Simulation summary

[a mean-field microkinetic model on optB88-vdW//rev-vdW-DF2 (worse than guessing on published processes)] thermal ALD of RuAl on Al-terminated RuAl(100) from Ru(chd)(CO)3, then AlH3(N(CH3)3), doses: 10 Pa for 2 s then 100 Pa for 10 s, with 5 s purges, chd: 1,3-cyclohexadiene (remark: this model missed its lab check; growth from the precursor alone may be false; the model has no sink for the precursor's carbon, so any that stays limits growth; some by-products' volatility is assumed; the cycles deposit an excess of the co-reactant's metal, with solid Al2O3 favoured; the co-reactant alone keeps depositing its own metal): net per-cycle Al growth at 200 °C = 6.5 atoms/nm², net per-cycle Ru growth at 200 °C = 0.00 atoms/nm², net per-cycle Al growth at 300 °C = 1300 atoms/nm², net per-cycle Ru growth at 300 °C = 0.00 atoms/nm²
[a mean-field microkinetic model on RPBE//rev-vdW-DF2 (worse than guessing on published processes)] CoAl film growth from Co(CH2CHCH2)(CO)3–AlH3(N(CH3)3) thermal ALD cycles on CoAl(110) terminated by both aluminum and cobalt, doses: 10 Pa for 2 s then 100 Pa for 10 s, with 5 s purges (remark: this model missed its lab check; growth from the precursor alone may be false; the model has no sink for the precursor's carbon, so any that stays limits growth; the cycles deposit an excess of the co-reactant's metal; the co-reactant alone keeps depositing its own metal): net per-cycle Al growth at 200 °C = 31000 atoms/nm², net per-cycle Co growth at 200 °C = 0.00 atoms/nm², net per-cycle Al growth at 300 °C = 2.1e+06 atoms/nm², net per-cycle Co growth at 300 °C = 0.00 atoms/nm², net per-cycle Al growth at 400 °C = 1.1e+07 atoms/nm², net per-cycle Co growth at 400 °C = 0.00 atoms/nm²
[a mean-field microkinetic model on r2SCAN+rVV10//rev-vdW-DF2 (worse than guessing on published processes)] thermal ALD of NiAl on Al/Ni-terminated NiAl(110) from Ni(Me-amd)2, then Al(CH3CH(CH2)CH3)3, doses: 10 Pa for 2 s then 100 Pa for 10 s, with 5 s purges, Me-amd: N,N'-dimethylacetamidinate (remark: this model missed its lab check; growth from the precursor alone may be false; the precursor already loosens a ligand as it lands; the model has no sink for the precursor's carbon, so any that stays limits growth; self-limited growth, off the film's composition, with solid C favoured): net per-cycle Al growth at 300 °C = 0.36 atoms/nm², net per-cycle Ni growth at 300 °C = 1.5 atoms/nm²
[a mean-field microkinetic model on optB88-vdW//rev-vdW-DF2 (worse than guessing on published processes)] thermal ALD of Al3Sc on Al/Sc-terminated Al3Sc(111) from Sc(MeCp)3, then AlI3, then H2, doses: 10 Pa for 2 s then 100 Pa for 10 s then 100 Pa for 10 s, with 5 s purges (remark: this model missed its lab check; growth from the precursor alone may be false; the precursor already loosens a ligand as it lands; the model has no sink for the precursor's carbon, so any that stays limits growth; no growth of Al3Sc, with solid Sc4C3 favoured; that may be false, as this functional puts deposition too far uphill; not yet steady; the outcome rests on a by-product's vapour pressure, which is very unsure): net per-cycle Al growth at 300 °C = -0.15 atoms/nm², net per-cycle Sc growth at 300 °C = -0.042 atoms/nm²
[a mean-field microkinetic model on RPBE//rev-vdW-DF2 (worse than guessing on published processes)] thermal ALD of Al3Ti on Al-terminated Al3Ti(110) from Ti(CH3)2Cp2, then Al(CH3)3, then H2, doses: 10 Pa for 2 s then 100 Pa for 10 s then 100 Pa for 10 s, with 5 s purges (remark: this model missed its lab check; the model has no sink for the precursor's carbon, so any that stays limits growth; saturation is unsure, as dense layers rebuild the surface; no growth of Al3Ti, with solid TiC favoured; that may be false, as this functional puts deposition too far uphill; not yet steady): net per-cycle Al growth at 200 °C = -0.067 atoms/nm², net per-cycle Ti growth at 200 °C = 0.00 atoms/nm²
[a mean-field microkinetic model on RPBE//rev-vdW-DF2 (worse than guessing on published processes)] thermal ALD of CuAl2 on Al-terminated θ-CuAl2(001) from [CuI]3, then AlH(CH3)2, doses: 10 Pa for 2 s then 100 Pa for 10 s, with 5 s purges (remark: this model missed its lab check; growth from the precursor alone may be false; saturation is unsure, as dense layers rebuild the surface; unlimited, CVD-like growth from an endless supply of gas, off the film's composition; the amount may depend on the film's assumed reach; the co-reactant alone keeps depositing its own metal): net per-cycle Al growth at 200 °C = 390 atoms/nm², net per-cycle Cu growth at 200 °C = 71 atoms/nm²
[a mean-field microkinetic model on RPBE//rev-vdW-DF2 (worse than guessing on published processes)] thermal ALD of TiAl on Al-terminated γ-TiAl(110) from TiI4, then Al(CH3)2Cl, then H2, doses: 10 Pa for 2 s then 100 Pa for 10 s then 100 Pa for 10 s, with 5 s purges (remark: this model missed its lab check; saturation is unsure, as dense layers rebuild the surface; no growth of TiAl, with solid C favoured; that may be false, as this functional puts deposition too far uphill; not yet steady): net per-cycle Al growth at 300 °C = 0.014 atoms/nm², net per-cycle Ti growth at 300 °C = 0.00 atoms/nm²
[a mean-field microkinetic model on rev-vdW-DF2 (worse than guessing on published processes)] three-step thermal ALD of RhAl on the Al/Rh-terminated (110) surface of RhAl with Rh(CH2CHCH2)3, Al(N(CH3)2)3 and H2 dosed in that order, doses: 10 Pa for 2 s then 100 Pa for 10 s then 100 Pa for 10 s, with 5 s purges (remark: this model missed its lab check; the model has no sink for the precursor's carbon, so any that stays limits growth; no growth of RhAl, with solid AlN favoured; that may be false, as this functional puts deposition too far uphill; not yet steady): net per-cycle Al growth at 100 °C = 0.038 atoms/nm², net per-cycle Rh growth at 100 °C = 0.038 atoms/nm²